With r²SCAN+rVV10, we obtain for a cubic Li₂S(111)/rhombohedral KHoS₂(0001) stack a work of separation of 0.430 J/m², a shortest distance across of 2.59 Å and an interface dipole of 1.72 eV.
With r²SCAN+rVV10, we obtain for a PuBr3-type DyCl₃(001)/cubic ZnSe(100) stack a work of separation of 0.187 J/m², a shortest distance across of 3.04 Å and an interface dipole of -0.343 eV.
Calculations on Ni1 Ru1 Ta2 [Fm3̄m, cubic] with DFT (r2SCAN) yield a volume of 15 Å³ per atom.
Calculations on Fm-3m BaF2(110) on Pnma LaYO3(100), fit 2 with r²SCAN+rVV10 yield a work of separation of 0.816 J/m², a shortest distance across of 2.29 Å and an interface dipole of -2.61 eV.
Calculations on a (103)-oriented Hf1 Ni2 Si2 surface [I4/mmm, tetragonal] (NM calculation) with DFT-PBEsol yield a surface energy of 1.9 J/m².
With r²SCAN+rVV10, we obtain for a rhombohedral Al₂O₃(011̄2)/SiO₂(001) (I4̄2d) stack a shortest distance across of 1.68 Å.
With r²SCAN+rVV10 with HSE06 band edges, we obtain for a fcc Au(100)/monoclinic Al₂O₃(100) Schottky contact (remark: this method failed a lab check: a barrier's change between two metals on one substrate) an electron barrier of 2.87 eV and a hole barrier of 3.77 eV. In the lab, Au on Al2O3 (amorphous) shows a Schottky barrier for electrons of 4.1 eV (ALD film on (100) Si, not crystallized, internal photoemission).
With r²SCAN+rVV10 with HSE06 band edges, we obtain for an anti-ThCr2Si2-type La₂BiO₂(103)/cubic Rb₂O(111) Schottky contact (remark: this method failed a lab check: a barrier's change between two metals on one substrate) an electron barrier of 2.02 eV and a hole barrier of 0.728 eV.
With r²SCAN+rVV10 with HSE06 band edges, we obtain for cubic CrN(100) with a cubic NaBr(100) overlayer a valence offset (film less substrate) of -2.77 eV and a conduction offset (film less substrate) of 0.946 eV.
Calculations on a tetragonal TiAl(101)/hexagonal GaN(112̄0) Schottky contact with r²SCAN+rVV10 with HSE06 band edges (remark: this method failed a lab check: a barrier's change between two metals on one substrate) yield an electron barrier of 1.07 eV and a hole barrier of 2.13 eV.
Calculations on Bi2 O12 Re3 [Aea2, orthorhombic] with DFT (r2SCAN) yield an energy of formation of -1.7 eV per atom.
Calculations on an antifluorite Li₂O(111)/4H SiC(0001)B stack, coincidence cell 3 with r²SCAN+rVV10 yield a work of separation of 2.27 J/m², a shortest distance across of 1.65 Å and an interface dipole of -3.07 eV.